1. Mg2PbS3 [P-3m1], (11-20) surface, 5.7 Å film: HSE06 hybrid DFT calculated smallest direct gap 0.874 eV
2. Sc2AgGa2 [P4/mbm], (100) surface, 10.1 Å film: HSE06 hybrid DFT work function 3.73 eV
3. Cr2YO6 [P-31m, trigonal], (10-11) slab, 12.7 Å film: r2SCAN meta-GGA (remark: doubtful) surface energy 0.54 J/m²
4. La6Bi2AsTe3 [P-1], Pb substituting for Bi, 1 in 6: r2SCAN+SOC density of states within about 0.4 eV of the Fermi level 0.435 states/eV per atom
5. CdAs2 [P41212], (001) surface, 20.6 Å film: WC electron affinity 3.58 eV
6. FeLaBaO4 [I4mm, tetragonal], (100) slab, 5.6 Å film: HISS (remark: doubtful: this k-mesh is coarse for a metal) electron affinity 1.92 eV
7. ordered AlP0.4Sb0.6 [R3m, rhombohedral], neutral missing antimony atom (VSb) (site 1 of 3), 70-atom cell, from the pure elements: GGA-PBEsol (remark: doubtful) formation energy 2.64 eV
8. NbTaCAs [P-6m2, hexagonal], substitutional gallium on the arsenic site (GaAs) (next to 6 Nb), 1 in 8: r2SCAN+rVV10 substitution energy 0.77 eV
9. Mo5Ir4Ni [P4/mmm]: r2SCAN meta-GGA density of states within about 0.2 eV of the Fermi level 0.603 states/eV per atom
10. Ga2In2P3As [Cm, monoclinic]: HSE06 hybrid DFT calculated smallest direct gap 1.247 eV
11. NiSi2 (nickel disilicide) [Fm-3m, cubic], substitutional molybdenum on the nickel site (MoNi), 1 in 16: HSE06 hybrid DFT substitution energy 1.03 eV
12. RhWTi2 [P4/mmm, tetragonal], (110) slab, 8.7 Å film: HSE06 hybrid DFT (remark: doubtful: it includes the strain energy of another functional's geometry) surface energy 2.79 J/m²
13. Ag2SrS2 [I4/mmm, tetragonal]: HSE06 hybrid DFT calculated band gap 1.54 eV
14. CoNi3Cu2 [P4mm]: PET-OMat-S (machine-learned potential) elastic constant C44 111.8 GPa, Poisson's ratio (Hill average) 0.312, longitudinal speed of sound in a polycrystal 5.596 km/s, transverse speed of sound in a polycrystal 2.927 km/s, elastic Debye temperature 437.0 K
15. Hf3Si2 [P4/mbm, tetragonal], (100) slab, 7.0 Å film: HSE06 hybrid DFT density of states within about 0.2 eV of the Fermi level 0.825 states/eV per atom
16. In2Zr6N [Fm-3m, cubic], (111) slab, 5.1 Å film: HSE06 hybrid DFT (remark: doubtful: it includes the strain energy of another functional's geometry) surface energy 1.66 J/m²
17. AlAuNiZr [P-3m1, trigonal], (11-20) slab, 10.6 Å film: SOGGA (remark: doubtful: it includes the strain energy of another functional's geometry) surface energy 1.98 J/m²
18. AlPtCoIr [P4mm, tetragonal]: DFT-LDA (remark: doubtful: it includes the strain energy of another functional's geometry) formation energy -0.43 eV per atom
19. Al2Fe3 [Fdd2, orthorhombic], (100) slab, 4.3 Å film: HISS (remark: doubtful: the cell's symmetry or starting geometry may have kept it from a lower structure) work function 4.32 eV
20. IrLi3O4 [P-1, triclinic], substitutional sodium on the lithium site (NaLi) (site 1 of 2), 1 in 18: r2SCAN+D3(BJ)-ATM net spin moment of the cell 0.000 μB, largest spin moment on one atom 0.913 μB
21. MnAl3, (100) film, about 9 Å thick, with Ga for the outermost Al: PBEsol+DMFT calculated band gap 0.00 eV
22. Zn2Sc [P6_3/mmc, hexagonal]: DFT-LDA calculated band gap 0.00 eV
23. TlNaCs2F6 [Fm-3m, cubic], substitutional silicon on the thallium site (SiTl), 1 in 4: r2SCANh (remark: doubtful: the k-mesh, or the interpolation on it, may be too coarse) calculated widest gap near the Fermi level 4.434 eV, net spin moment of the cell 1 μB, largest spin moment on one atom 0.085 μB
24. Ca2Nb2O7 [Fd-3m], Cr substituting for Nb, 1 in 8: HSE06 hybrid DFT net spin moment of the cell 1 μB